LDA predicts that a sheet of HfSe2 has a conduction band minimum below the vacuum level of 5.19 eV.
HSE gives a neutral Te vacancy (site 4 of 4) in a sheet of Ga6Te4SeS (60-atom cell) (remark: doubtful) a conduction band minimum below the vacuum level of 4.14 eV.
PBEsol+D3(BJ) gives the (11-20) surface plane of potassium metathioborate (R-3c) (7.8 Å thick) a conduction band minimum below the vacuum level of 0.95 eV.
HSEsol predicts that the (11-20) surface plane of AgBaBi (P6<sub>3</sub>/mmc) (9.8 Å thick) has a conduction band minimum below the vacuum level of 3.05 eV.
GGA-PBEsol predicts that a (001) film of NaP (about 10 Å thick, with Cs for the outermost Na) has a conduction band minimum below the vacuum level of 0.80 eV.
HSE predicts that the (010) surface plane of GePtS (Pca2<sub>1</sub>) (11.8 Å thick) has a conduction band minimum below the vacuum level of 4.26 eV.
HSE06+D3 gives a sheet of Bi2S2Se (R-3m) (2 layers) a conduction band minimum below the vacuum level of 5.14 eV.
r²SCAN gives the (110) surface of BaGeP2 (I-42d) (5.1 Å film) a conduction band minimum below the vacuum level of 2.88 eV.
r²SCAN gives the (010) surface plane of ordered Mg<sub>0.25</sub>Cd<sub>0.75</sub>S<sub>0.25</sub>Se<sub>0.75</sub> (Cm) (4.2 Å thick) a conduction band minimum below the vacuum level of 3.50 eV.
optPBE-vdW gives the (11-20) surface plane of potassium hexafluorobromate (R-3m) (3.8 Å thick) a conduction band minimum below the vacuum level of 4.24 eV.
rev-vdW-DF2 gives a sheet of TaSe2H (R3m) (3 layers) (remark: doubtful) a conduction band minimum below the vacuum level of 4.03 eV.
HSE gives the (11-20) surface plane of ordered In<sub>0.75</sub>Al<sub>0.25</sub>As<sub>0.5</sub>Sb<sub>0.5</sub> (P3m1) (10.9 Å thick) a conduction band minimum below the vacuum level of 3.75 eV.
HSE predicts that the (010) surface plane of aluminium niobate (C2/c) (5.0 Å thick) has a conduction band minimum below the vacuum level of 2.95 eV.
HSE gives the (100) surface plane of AuCs<sub>2</sub>CuI<sub>6</sub> (I4/mmm) (4.0 Å thick) a conduction band minimum below the vacuum level of 4.74 eV.
HSE06+D3 predicts that a two-dimensional structure of scandium(III) selenide (P-3m1) (2-layer) has a conduction band minimum below the vacuum level of 4.71 eV.
GGA-PBEsol predicts that the (11-20) surface of AgTlO2 (R-3m) (5.1 Å film) has a conduction band minimum below the vacuum level of 4.99 eV.